* NbPtGe (Pnma): optB88-vdW D(E) averaged from about 0.4 eV below to about 0.4 eV above E_F 0.607 states/eV per atom
* cubic HfPdNiGa (F-43m): WC D(E) averaged from about 0.4 eV below to about 0.4 eV above E_F 0.599 states/eV per atom
* tetragonal Hf4Au2AlIn (P4/mmm), 1 + 1 superlattice: HSE D(E) averaged from about 0.4 eV below to about 0.4 eV above E_F 0.648 states/eV per atom
* CoNiFe2 (Imm2): GGA-PBEsol (remark: doubtful) D(E) averaged from about 0.4 eV below to about 0.4 eV above E_F 1.378 states/eV per atom
* tetragonal Hf2Zn (I4/mmm): GGA-PBEsol D(E) averaged from about 0.4 eV below to about 0.4 eV above E_F 0.736 states/eV per atom
* BaSrNi2Zn2Ge4 (C222): DFT-LDA D(E) averaged from about 0.4 eV below to about 0.4 eV above E_F 0.503 states/eV per atom
* Sr2Ni4GaGe (P21/m), 2 + 2 superlattice: r²SCAN (remark: doubtful: the average over energy may be far from the value at the Fermi level itself, and can even change the other way) D(E) averaged from about 0.4 eV below to about 0.4 eV above E_F 0.451 states/eV per atom
* Hf2ZrN (Cmmm): r2SCAN+SOC D(E) averaged from about 0.4 eV below to about 0.4 eV above E_F 0.492 states/eV per atom